DFT results

1. HfSi2O6 [C2/c], (11-1) surface, ending in O over Si: r2SCAN outward shift δz of outer O atoms with respect to mid-slab -0.18 angstrom